We ran LAK on r²SCAN geometries on a Ga atom (neighbours O at 1.84, 1.90 and 1.91 Å; H at 1.62 Å; nearest metal Ga at 2.86 Å; 1.62 Å from the defect) at an O vacancy holding one H (charge 0; as H on metal; the missing O was bonded to 2 Ga and 1 Zn; nearest metals Ga at 1.7 Å, Ga at 1.9 Å, Zn at 2.0 Å, Zn at 3.1 Å and Ga at 3.3 Å) in amorphous Ga-Zn oxide (Ga:Zn = 2:1) (remark: a learned potential made the glass; it may ionize in a larger cell; this form is never the stable one in HSE06) and found that its s-orbital spin population in the atom's PAW sphere is -0.007 electrons, its np↑ − np↓ within the atomic PAW sphere is 0.000 electrons and its d-projected spin population within the atomic PAW sphere is 0.012 electrons.
When an O atom (neighbours Ga at 1.85 Å (which has 3 O), Zn at 1.93 Å (4 O), In at 2.11 Å (5 O); 3.3 Å from the defect) at an O vacancy holding one H (charge 0; as H on metal; the missing O was bonded to 2 In, 1 Ga and 1 Zn; nearest metals Zn at 1.9 Å, Ga at 2.0 Å, In at 2.5 Å, In at 3.0 Å and In at 3.6 Å) in amorphous In-Ga-Zn-O (In:Ga:Zn = 3:2:1) is calculated with LAK on r²SCAN geometries (remark: a learned potential made the glass; it may ionize in a larger cell; this form is never the stable one in HSE06), the s-orbital spin population in the atom's PAW sphere is 0.012 electrons and the np↑ − np↓ within the atomic PAW sphere is 0.053 electrons.
We ran LAK on r²SCAN geometries on a Zn atom (neighbours O at 1.91, 1.97, 1.98 and 2.02 Å; nearest metal Zn at 2.98 Å; 3.57 Å from the defect) at an O vacancy holding one H (charge 0; as H on metal; the missing O was bonded to 2 Ga and 2 Zn; nearest metals Zn at 1.7 Å, Zn at 2.0 Å, Ga at 2.2 Å, Ga at 2.4 Å and Zn at 3.4 Å) in amorphous InGaZnO4 (a-InGaZnO4) (remark: a learned potential made the glass; this form is never the stable one in HSE06) and found that its s-orbital spin population in the atom's PAW sphere is 0.003 electrons, its np↑ − np↓ within the atomic PAW sphere is 0.004 electrons and its d-projected spin population within the atomic PAW sphere is 0.003 electrons.
When an O atom (neighbours Ga at 1.78 Å (which has 3 O), Ga at 1.85 Å (4 O); H at 2.20 Å; 2.04 Å from the defect) at an O vacancy with one H 3.7 Å away (charge 0; as H on metal; the missing O was bonded to 3 Ga; the metals nearest to the vacant site are Ga at 1.5 Å, Zn at 2.1 Å, Ga at 2.6 Å, Ga at 3.1 Å and In at 4.0 Å) in amorphous In-Ga-Zn-O (In:Ga:Zn = 1:4:1) is calculated with DFT (r2SCAN) (remark: a learned potential made the glass; this form is never the stable one in HSE06), the s-orbital spin population in the atom's PAW sphere is 0.003 electrons and the np↑ − np↓ within the atomic PAW sphere is 0.089 electrons.
When an O atom (neighbours Ga at 1.89 Å (which has 5 O), Zn at 1.99 Å (5 O), In at 2.07 Å (3 O); 2.92 Å from the defect) at an O vacancy holding one H (charge 0; as H on metal; the missing O was bonded to 1 In and 2 Ga; nearest metals Ga at 1.8 Å, Ga at 2.0 Å, In at 2.5 Å, In at 2.6 Å and Ga at 3.5 Å) in amorphous In-Ga-Zn-O (In:Ga:Zn = 2:3:1) is calculated with LAK on r²SCAN geometries (remark: a learned potential made the glass; it may ionize in a larger cell; this form is never the stable one in HSE06), the s-orbital spin population in the atom's PAW sphere is 0.007 electrons and the np↑ − np↓ within the atomic PAW sphere is 0.035 electrons.
We ran HSE06 on r²SCAN geometries on a Zn atom (neighbours O at 1.95, 1.97, 2.00 and 2.12 Å; nearest metal Zn at 2.82 Å; 4.72 Å from the defect) at an O vacancy holding one H (charge 0; as H on metal; the missing O was bonded to 1 In, 2 Ga and 1 Zn; nearest metals Zn at 1.7 Å, Ga at 1.9 Å, Ga at 2.3 Å, In at 2.7 Å and Ga at 3.2 Å) in amorphous In-Ga-Zn-O (In:Ga:Zn = 1:3:6) (remark: a learned potential made the glass; it may ionize in a larger cell; this form is never the stable one in HSE06) and found that its s-orbital spin population in the atom's PAW sphere is 0.010 electrons, its np↑ − np↓ within the atomic PAW sphere is 0.014 electrons and its d-projected spin population within the atomic PAW sphere is 0.014 electrons.
We ran LAK on r²SCAN geometries on an In atom (neighbours O at 2.02, 2.08, 2.20 and 2.24 Å; H at 2.28 Å; nearest metal In at 3.03 Å; 2.13 Å from the defect) at an O vacancy holding one H (charge 0; as H on metal; the missing O was bonded to 3 In and 1 Zn; nearest metals In at 2.0 Å, In at 2.1 Å, In at 2.4 Å, Zn at 2.5 Å and Zn at 3.5 Å) in amorphous In-Ga-Zn-O (In:Ga:Zn = 2:1:1) (remark: a learned potential made the glass; it may ionize in a larger cell; this form is never the stable one in HSE06) and found that its s-orbital spin population in the atom's PAW sphere is 0.033 electrons, its np↑ − np↓ within the atomic PAW sphere is 0.032 electrons and its d-projected spin population within the atomic PAW sphere is 0.008 electrons.
When an In atom (neighbours O at 2.07, 2.07, 2.16, 2.18 and 2.26 Å; nearest metal Ga at 2.89 Å; 5.34 Å from the defect) at an O vacancy holding one H (charge 0; as H on metal; the missing O was bonded to 2 Ga and 1 Zn; nearest metals Ga at 2.0 Å, Zn at 2.0 Å, Ga at 2.1 Å, Ga at 3.4 Å and Zn at 3.9 Å) in amorphous In-Ga-Zn-O (In:Ga:Zn = 1:3:2) is calculated with DFT (r2SCAN) (remark: a learned potential made the glass; this form is never the stable one in HSE06), the s-orbital spin population in the atom's PAW sphere is 0.003 electrons, the np↑ − np↓ within the atomic PAW sphere is 0.000 electrons and the d-projected spin population within the atomic PAW sphere is 0.000 electrons.
When a Ga atom (neighbours O at 1.88, 1.91, 1.91, 1.98 and 2.01 Å; nearest metal Zn at 2.83 Å; 4.62 Å from the defect) at an O vacancy (charge +1; the missing O was bonded to 3 Ga and 1 Zn; nearest metals Ga at 1.7 Å, Ga at 1.9 Å, Ga at 2.3 Å, Zn at 2.4 Å and Ga at 3.1 Å) in a-GaZnO (Ga:Zn = 1:2) is calculated with DFT (r2SCAN) (remark: a learned potential made the glass; this form is never the stable one in HSE06), the s-orbital spin population in the atom's PAW sphere is 0.002 electrons, the np↑ − np↓ within the atomic PAW sphere is 0.003 electrons and the d-projected spin population within the atomic PAW sphere is 0.002 electrons.
When an In atom (neighbours O at 2.01, 2.03 and 2.14 Å; nearest metal Zn at 2.88 Å; 2.89 Å from the defect) with the most spin in its sphere at an O vacancy holding one H (charge 0; as H on metal; the missing O was bonded to 1 In and 2 Zn; nearest metals Zn at 1.6 Å, In at 2.1 Å, Zn at 2.3 Å, In at 2.9 Å and Zn at 3.4 Å) in amorphous In-Zn oxide (In:Zn = 1:1) is calculated with HSE06 on r²SCAN geometries (remark: a learned potential made the glass; this form is never the stable one in HSE06), the s-orbital spin population in the atom's PAW sphere is 0.105 electrons, the np↑ − np↓ within the atomic PAW sphere is 0.090 electrons and the d-projected spin population within the atomic PAW sphere is 0.007 electrons.
We ran HSE06 on r²SCAN geometries on an In atom (neighbours O at 2.18, 2.19, 2.19, 2.22, 2.23 and 2.23 Å; nearest metal Ga at 3.12 Å; 3.92 Å from the defect) at an O vacancy with one H 3.8 Å away (charge 0; as H on metal; the missing O was bonded to 1 In and 2 Ga; the metals nearest to the vacant site are In at 1.5 Å, Ga at 1.8 Å, Zn at 2.3 Å, Ga at 2.8 Å and Zn at 3.7 Å) in amorphous In-Ga-Zn-O (In:Ga:Zn = 1:2:1) (remark: a learned potential made the glass; this form is never the stable one in HSE06) and found that its s-orbital spin population in the atom's PAW sphere is -0.001 electrons, its np↑ − np↓ within the atomic PAW sphere is -0.001 electrons and its d-projected spin population within the atomic PAW sphere is 0.000 electrons.
We ran LAK on r²SCAN geometries on an O atom (neighbours Ga at 1.93 Å (which has 5 O), Zn at 1.94 Å (4 O), Ga at 2.03 Å (5 O), In at 2.29 Å (4 O); 3.26 Å from the defect) at an O vacancy holding one H (charge 0; as H on metal; the missing O was bonded to 3 In; nearest metals In at 2.1 Å, In at 2.2 Å, In at 2.3 Å, Ga at 3.0 Å and Zn at 3.4 Å) in amorphous In-Ga-Zn-O (In:Ga:Zn = 4:2:3) (remark: a learned potential made the glass; it may ionize in a larger cell; this form is never the stable one in HSE06) and found that its s-orbital spin population in the atom's PAW sphere is 0.014 electrons and its np↑ − np↓ within the atomic PAW sphere is 0.063 electrons.
When an O atom (neighbours Zn at 1.94 Å (which has 4 O), Zn at 1.96 Å (4 O), In at 2.10 Å (6 O); 3.28 Å from the defect) at an O vacancy holding one H (charge 0; as H on metal; the missing O was bonded to 2 In and 2 Zn; nearest metals In at 1.7 Å, In at 2.1 Å, Zn at 2.5 Å, Zn at 2.7 Å and Zn at 2.9 Å) in amorphous In-Ga-Zn-O (In:Ga:Zn = 5:1:6) is calculated with HSE06 on r²SCAN geometries (remark: a learned potential made the glass; it may ionize in a larger cell; this form is never the stable one in HSE06), the s-orbital spin population in the atom's PAW sphere is 0.004 electrons and the np↑ − np↓ within the atomic PAW sphere is 0.040 electrons.
When an In atom (neighbours O at 2.03, 2.10, 2.12 and 2.20 Å; nearest metal Zn at 2.86 Å; 1.77 Å from the defect) with the most spin in its sphere at an O vacancy with one H 3.3 Å away (charge 0; as H on metal; the missing O was bonded to 4 Zn; the metals nearest to the vacant site are In at 1.8 Å, Zn at 2.0 Å, Zn at 2.1 Å, In at 2.5 Å and Zn at 3.4 Å) in a-InZnO (In:Zn = 1:5) is calculated with LAK on r²SCAN geometries (remark: a learned potential made the glass; it may ionize in a larger cell; this form is never the stable one in HSE06), the s-orbital spin population in the atom's PAW sphere is 0.034 electrons, the np↑ − np↓ within the atomic PAW sphere is 0.063 electrons and the d-projected spin population within the atomic PAW sphere is 0.013 electrons.
We ran DFT (r2SCAN) on an In atom (neighbours O at 2.14, 2.15, 2.20 and 2.22 Å; H at 2.42 Å; nearest metal Ga at 3.02 Å; 2.26 Å from the defect) with the most spin in its sphere at an O vacancy holding one H (charge 0; as H on metal; the missing O was bonded to 1 In and 3 Ga; nearest metals Ga at 1.4 Å, Ga at 2.2 Å, In at 2.3 Å, Ga at 2.7 Å and Ga at 3.3 Å) in a-InGaO (In:Ga = 1:2) (remark: a learned potential made the glass; it may ionize in a larger cell; this form is never the stable one in HSE06) and found that its s-orbital spin population in the atom's PAW sphere is 0.173 electrons, its np↑ − np↓ within the atomic PAW sphere is 0.066 electrons and its d-projected spin population within the atomic PAW sphere is 0.006 electrons.
We ran LAK on r²SCAN geometries on an In atom (neighbours O at 2.03, 2.10, 2.30 and 2.44 Å; nearest metal In at 2.99 Å; 1.72 Å from the defect) with the most spin in its sphere at an O vacancy with one H 2.1 Å away (charge 0; as H on metal; the missing O was bonded to 2 In, 1 Ga and 1 Zn; the metals nearest to the vacant site are In at 1.7 Å, In at 1.8 Å, Ga at 2.5 Å, Zn at 2.6 Å and Zn at 3.2 Å) in amorphous In-Ga-Zn-O (In:Ga:Zn = 2:1:3) (remark: a learned potential made the glass; this form is never the stable one in HSE06) and found that its s-orbital spin population in the atom's PAW sphere is 0.075 electrons, its np↑ − np↓ within the atomic PAW sphere is 0.097 electrons and its d-projected spin population within the atomic PAW sphere is 0.010 electrons.